Calculated properties

Q: What does RPBE give for the (0001) surface plane of CoBe$_{3}$Al$_{2}$ intermetallic [R$\bar{3}$m]?
A: The RPBE E$_{ads}$(H$_{2}$O, molecular) is -0.33 eV.